Simulation summary

With transition-state theory on optB88-vdW//r2SCAN+rVV10, we obtain for RuO4 adsorbed on a full inhibitor layer of pivalic acid (bound by tBuCOOH → C5H9O2* + ½ H2; 3.8 per nm²), less one molecule per cell, on clean Ru(0001) surface (1.57 nm² cell, gas at 10 Pa) (remark: not checked against measurements; the inhibitors move aside, over an unknown barrier; with estimated vibrations) a log10 θeq of the intact molecule at 250 °C, neglecting reactions of 0.0.
With transition-state theory on HSE06-D3(BJ)//r2SCAN+rVV10, we obtain for bis(ethylcyclopentadienyl)ruthenium adsorbed on a full inhibitor layer of HCOOH (bound by HCOOH + OH* → CHO2* + H2O; 1.4 per nm²) on methylated a-SiO2 representing SiOCH, with surface densities of 2.8 nm⁻² for Si-CH3 and 1.4 nm⁻² for OH (1.45 nm² cell, gas at 10 Pa) (remark: not checked against measurements; one patch of a glass that a learned potential made; the slab may have a lower form; with estimated vibrations) a log10 θeq of the intact molecule at 250 °C, neglecting reactions of -7.7.
Calculations on tetrakis(dimethylamido)hafnium adsorbed on a full inhibitor layer of trichloro(propyl)silane (bound by Si(nPr)Cl3 + H* → SiC3H7Cl2* + HCl; 2.6 per nm²), less one molecule per cell, on a-Si3N4 with 4.3 NH2/nm² and 4.3 NH/nm² (1.16 nm² cell, gas at 10 Pa) with transition-state theory on optB88-vdW//r2SCAN+rVV10 (remark: not checked against measurements; a better pose may have been missed; one patch of a glass that a learned potential made; the slab has a lower form; with estimated vibrations) yield a log10 θeq of the intact molecule at 250 °C, neglecting reactions of -7.8.
Calculations on bis(ethylcyclopentadienyl)ruthenium adsorbed on a full inhibitor layer of bis(dimethylamino)dimethylsilane (bound by SiMe2(NMe2)2 + H* → SiC4H12N* + C2H7N; 1.8 per nm²) on amorphous Al2O3 with 7.2×10¹⁴ OH/cm² (1.11 nm² cell, gas at 10 Pa) with transition-state theory on HSE06-D3(BJ)//r2SCAN+rVV10 (remark: not checked against measurements; one patch of a glass that a learned potential made; the slab has a lower form; with estimated vibrations) yield a log10 θeq of the intact molecule at 250 °C, neglecting reactions of -7.8.